According to DFT (r2SCAN), Al4Ir6OsTi4 (P-43m) has a ΔH_f of -0.97 eV per atom.